Computed values

Q: What does PET-MAD-S 1.6 (machine-learned potential) give for TiWTe8 in P422, no. 89?
A: The single-crystal elastic constant C44 is 6.92 GPa, the Poisson's ratio (Voigt–Reuss–Hill average) is 0.251, the polycrystalline longitudinal sound velocity is 2.680 km s⁻¹, the transverse elastic wave velocity in the polycrystal is 1.545 km s⁻¹ and the Debye temperature derived from elastic moduli is 164.5 K.

Task: estimate the PET-OMat-S (machine-learned potential) result for Ni12HgAl3 in P4/mmm, no. 123.
Answer: single-crystal elastic constant C44 101.5 GPa, Poisson's ratio (Voigt–Reuss–Hill average) 0.322, polycrystalline longitudinal sound velocity 5.577 km s⁻¹, transverse elastic wave velocity in the polycrystal 2.857 km s⁻¹ and Debye temperature derived from elastic moduli 419.3 K

Q: What does MACE-MPA-0 (machine-learned potential) give for InGaO3 in R3c, no. 161?
A: The single-crystal elastic constant C44 is 64.38 GPa, the Poisson's ratio (Voigt–Reuss–Hill average) is 0.308, the polycrystalline longitudinal sound velocity is 6.180 km s⁻¹, the transverse elastic wave velocity in the polycrystal is 3.257 km s⁻¹ and the Debye temperature derived from elastic moduli is 481.3 K.

Q: What does PET-OMat-S+D3(BJ) (machine-learned potential) give for InS in P-6m2, no. 187 (using the InSe cell parameters)?
A: The single-crystal elastic constant C44 is 6.00 GPa and the Poisson's ratio (Voigt–Reuss–Hill average) is 0.186.

Q: What does MACE-MPA-0 (machine-learned potential) give for PbSi5C5Sn in P3m1, no. 156?
A: The single-crystal elastic constant C44 is 9.84 GPa and the Poisson's ratio (Voigt–Reuss–Hill average) is 0.319.

Q: What does rev-vdW-DF2 give for rhombohedral graphite (C) in R-3m?
A: The single-crystal elastic constant C44 is 5.54 GPa.

Q: What does SevenNet-0 (machine-learned potential) give for CsNaNiF4 in I4mm?
A: The single-crystal elastic constant C44 is 8.04 GPa.

Task: estimate the PBEsol result for Pb2Mg3As2O2 in I4/mmm, no. 139.
Answer: single-crystal elastic constant C44 42.38 GPa